Computed values

* cubic K2SnCl6 [Fm-3m]: WC (remark: doubtful) harmonic mean of the directional hole effective masses 1.414 m_e
* ZnPbSeTe [R3m]: HSE06 computed minimum direct band gap 1.928 eV
* Hg₃MgS₃Se [Pm]: revPBE (remark: doubtful: the gap is so narrow that the bands may be inverted) electron effective mass 0.05 m_e
* AuInO [Cmme], at 6 GPa: MACE-MPA-0 (machine-learned potential) volume 18.2 A^3/atom
* InCo₆GaN₂ [P4/mmm]: PBEsol heat of formation -0.22 eV/atom
* AlIn₃SbAs₃ [P3m1]: PBE+D3 lowest optical phonon frequency at Γ (imaginary shown as negative) 31.03 1/cm
* arsenic anhydride [Fdd2]: LDA computed VBM–CBM gap 2.12 eV
* CdCl2-type anhydrous magnesium chloride: LDA (remark: doubtful: it includes the strain energy of another functional's geometry) energy relative to the 1T phase -0.060 meV/atom